According to PBEsol, a sheet of PbPS3 has an average two-dimensional elastic modulus E2D of 15.27 N/m. At the PBEsol level, HgZn2S3 (space group P3m1) (+0.5% (0001) biaxial strain) shows a me* of 0.10 mₑ. According to SevenNet-0 (machine-learned potential), PdCu5Sn2 (space group Pm) (ε_[100] = -1%, uniaxial) has a V/N of 14.8 A^3/atom. At the PBEsol level, Ba2SnTiO6 (space group P4mm) (+3% shear, axes [001] and [100]) shows a ΔE vs. the undeformed cell of 3.754 meV atom⁻¹ and a stress in shear of 2.991 GPa.